Computed values

compound; symmetry; functional; formation energy per atom [eV per atom]
AlCoGa4; I4/mcm, #140; r2SCAN; -0.14
InK3P2; Ibam, #72; r2SCAN+rVV10; -0.53
Pt3Zn2Ga; Pmmm; optB86b-vdW; -0.56
Bi4O11TeW2; P2/c, #13; r2SCANh; -1.66